First-principles data

We ran vdW-DF-C09 on Cs2KRhCl6 in No. 225 and found that its V/N is 28.5 Å³ per atom.

We ran MACE-MPA-0 (machine-learned potential) on Y2O in Fddd and found that its V/N is 20.1 Å³ per atom.